DFT results

| Formula | Symmetry | Functional | Remark | Near-Fermi-level density of states (DOS, window half-width ≈ 0.4 eV) [states/eV per atom] |
|---|---|---|---|---|
| metallic silver | - | PBE | doubtful | 0.266 |
| ordered Zr0.2Ti0.8N | R-3m | LDA (VWN) | - | 0.394 |
| ordered SnAs0.5P0.5 | P4/mmm | PBE | doubtful | 0.337 |
| Ni3Al5 | P4/mmm | r2SCAN | - | 0.270 |